Within DFT-HSE06, triclinic Ag$_{4}$C$_{2}$S$_{5}$O (P1, no. 1) (remark: doubtful: it includes the strain energy of another functional's geometry) is found to have an Ag$_{2}$CO$_{3}$–Ag$_{2}$CS$_{3}$ mixing energy (P21/m endmembers as reference) of -14.90 meV atom⁻¹.

Within DFT-r2SCAN, monoclinic Ag$_{4}$C$_{2}$S$_{3}$O$_{3}$ (Pm, no. 6) (remark: doubtful: the cell and its end members may not have kept one structure) is found to have an Ag$_{2}$CO$_{3}$–Ag$_{2}$CS$_{3}$ mixing energy (P21/m endmembers as reference) of -15.13 meV atom⁻¹.